Computed values

InGaZnO₄ (amorphous, low density, 4.75 g/cm³), Ga atom (bonded to 4 O; 3.56 Å from the defect) at interstitial H (charge +1; as a hydroxyl; nearest metals Ga at 2.4 Å, In at 2.7 Å, Zn at 2.9 Å, In at 2.9 Å and Zn at 3.2 Å); LAK on r²SCAN geometries (remark: such values missed their lab check; a learned potential made the glass); ⁷¹Ga quadrupolar coupling constant C_Q: 14.8 MHz